Computed values

## bulk GaF3 in R-3c, etch reaction GaF3(s) + 2 Htfac(g) → GaF(tfac)2(g) + 2 HF(g) (tfac = trifluoroacetylacetonate)
ωB97M-V//r²SCAN+rVV10 results
remark: only r2SCAN+rVV10 has a lab check's verdict
overall reaction energy per removed atom: 1.61 eV

## tetragonal germanium dioxide, Si(Ge)–F(O), charge +1, atom: Si with 5 O at 1.70 to 1.77 Å and 1 F at 2.10 Å, part of the defect
DFT-r2SCAN results
net Bader charge on Si in the ground state: 3.25 e

## gas-phase ligand-exchange pathway from Ni(CH₂CHCH₂)₂ + SiH₃N(CH₃)₂ to Ni(CH₂CHCH₂)(N(CH₃)₂) + SiH₃CH₂CHCH₂
ωB97X-D3(BJ) results
R_Ni–C (reacting bond in reactant 1): 1.97 Å
Ni–C Mayer bond order in the first reactant (reacting bond): 1.75
q_Hirshfeld(Ni) in the first reactant: 0.10 e
length of the silicon–nitrogen bond that reacts in the second reactant: 1.72 Å
Mayer bond order of the second reactant's reacting silicon–nitrogen bond: 1.11
Hirshfeld atomic charge q(Si) in the second reactant: 0.34 e

## reaction Sc(CH3NCH2)(N(CH3)2)2* → Sc(N(CH3)2)2* + CH3NCH2* on Sc/Si-terminated ScSi(010) (axes c < a < b)
rev-vdW-DF2 results
remark: this method puts whole depositions too far uphill
reaction energy for separately adsorbed reactants and products: 1.58 eV

## near-interface V_N–H defect in the Al₂O₃/GaN(0001) stack, distance from interface 2 0.9 Å, within GaN, (0001̄) N-face in contact with Al₂O₃
HISS results
remark: one site in one model; the passivant doesn't stay bonded at the defect; an unsure charge correction; not checked against measurements
binding energy E_b referenced to an isolated H atom, positive for a bound state, with the defect charge unchanged at +2: 3.45 eV

## amorphous In-Ga-Zn oxide (In:Ga:Zn = 1:2:1), O atom (bonded to 1 In and 2 Ga; 2.23 Å from the defect) at interstitial H (charge -1; as a hydroxyl; nearest metals Ga at 2.4 Å, Ga at 2.5 Å, In at 3.1 Å, Ga at 3.3 Å and Ga at 3.3 Å)
HSE06 on r²SCAN geometries results
remark: such values missed their lab check; a learned potential made the glass; metals trap two of the electrons, and in HSE06 such forms are almost never as stable as charge +1; includes a lasting rearrangement of the glass
¹⁷O C_Q: 3.74 MHz

## SiO₂(101) (α-cristobalite, 4.9 single silanols/nm²), band of the antisymmetric Ga-O stretch of OH bonded to Ga (one mode per cell) at the reacting site before the step Ga-O-H* + HfCl4 → Ga-O-HfCl3* + HCl (earlier: GaMe3 binds at O-H and loses Me as CH4, then H2O replaces the grafted group's Me with OH, releasing CH4 (twice)), cell area 1.6 nm²
rev-vdW-DF2 results
remark: such values missed their lab check in r2SCAN+rVV10; less sure, as it couples to atoms that were held
harmonic vibrational wavenumber ν̃: 646 cm-1

## regular Si–O bond near the a-SiO₂/β-Ga₂O₃(2̄01) interface, 1.7 Å into the amorphous SiO2 from interface 1, total charge 0, reaction: Si-O + HF → Si-F + H-O
DFT-HSE06 results
remark: one path at one site in one model; the bonds that change differ from those named; an end point may not be fully relaxed; the reactants have a lower arrangement; not checked against measurements
energy difference between final and initial states, E_f − E_i: -1.03 eV